Q: What does PBE+D3(BJ) give for Sn2Ti2S7Se in #156 ([1-100] axis strained uniaxially by -0.8%)?
A: The E_strain is 0.595 meV atom⁻¹ and the uniaxial stress (tension positive) is -1.031 GPa.

Task: estimate the DFT-PBEsol result for GeSiO4 in #113 ([001] axis strained uniaxially by +0.5%).
Answer: E_strain 0.303 meV atom⁻¹ and uniaxial stress (tension positive) 2.505 GPa